Computed values

r²SCAN+rVV10 gives Pd<sub>3</sub>Sn(111) on Bi<sub>3</sub>Se<sub>4</sub>(0001) a work of separation per unit area of 1.09 J m-2, a closest atomic contact across the interface of 2.52 Å and a CPD of -0.00133 eV. r²SCAN+rVV10 predicts that R-3c InF3(01-12) on C2/m Sb2AsS2(20-1) has a work of separation per unit area of 0.272 J m-2, a closest atomic contact across the interface of 2.54 Å and an interfacial dipole of 1.03 eV.